Calculated properties

WMn2GaB4 [Pmmm] was studied in PBEsol, where its formation enthalpy equals -0.33 eV/atom.